formula; symmetry; system; observed; method; remark; result
monoclinic ordered TiGe0.5Si1.5; C2; (100) face, 8.4 Å thin film; -; DFT (LDA); -; E_vac − EF 4.45 eV
monoclinic Al4B4N7As; Pm; N-site C (site 2 of 7), x_C = 3.57%; -; r²SCAN+rVV10; -; "a-axis lattice constant 7.010 Å; unit-cell parameter b 2.857 Å; c 9.902 Å; avg. dopant–NN distance 1.466 Å; ΔV/V (per-atom volumes) 0.987 %"
orthorhombic Ti2NbVN4; Pmmm; -; -; PET-OMat-S (machine-learned potential); -; bulk modulus B 274 GPa
CoCrS2Br2; -; free-standing 2D crystal; -; DFT-PBE; doubtful; E_vac − EF 5.60 eV
orthorhombic LaTaO4; -; (010) face, 15.0 Å thin film; -; DFT-PBE; -; IP 6.14 eV
hexagonal ordered Hf0.5Zr0.5N; P-6m2; -; -; DFT-PBE; -; average DOS within approximately ±0.2 eV of the Fermi level 0.258 states/eV per atom
rhombohedral ScZnInO4; R3m; neutral Zn on the In site, 28-atom supercell, elemental reference states; -; DFT-PBEsol; -; defect formation energy 2.76 eV
rhombohedral Li2IrOsO6; R-3; neutral Ir on the Os site, 40 atoms/cell; -; DFT-PBE; -; "mean radial shift ⟨Δr⟩ of the defect's first neighbours (negative if inward) 0.038 Å; maximum host-atom displacement 0.110 Å"
KLiTa2O6; R3; neutral Li-on-Ta antisite (site 2 of 2), 30-atom cell; -; DFT-PBEsol; doubtful; "net spin magnetization integrated over the cell 4 Bohr magnetons; maximum site-projected spin moment 0.825 Bohr magnetons"
trigonal In5AlN6; P3m1; N-site C (site 6 of 6), on 1 of 18 sublattice sites; -; DFT-PBEsol; -; "a-axis lattice constant 3.461 Å; c 17.00 Å; average bond length at the dopant site (4 nearest neighbors) 2.148 Å; ΔV/V (per-atom volumes) 0.373 %"
orthorhombic Li2TiO3; Immm; (010) face, 7.9 Å thin film; -; DFT-PBEsol; -; "mean nearest-neighbor separation 1.927 Å; z_max − z_min of the slab's atomic positions 6.269 Å; min. internuclear distance 1.769 Å"
ferroelectric LiNbO3; R3c; (11-20) surface, 5.2 Å film; LiNbO3 (R3c): electron affinity = 1.5 eV; DFT-PBE; -; E_vac − E_CBM 3.33 eV
paraelectric SbSI; -; Sb-site Sn, on 1 of 8 sublattice sites; -; rev-vdW-DF2; doubtful: the moment doesn't fit the electron count, so bands are partly filled on this k-mesh; "net spin magnetization integrated over the cell 0.664 Bohr magnetons; maximum site-projected spin moment 0.125 Bohr magnetons"
orthorhombic BeGeAsP; I212121; -; -; mBJ; -; hole effective mass (harmonic mean over directions) 0.257 m_e
monoclinic GaAl3B2N6; Cm; Al-site Sn (site 3 of 3), on 1 of 9 sublattice sites; -; DFT-PBEsol; -; ΔE_sub 5.99 eV
wolframite-type ScTaO4; -; (001) face, 7.7 Å thin film; -; DFT-PBE; -; calculated min. direct gap 2.980 eV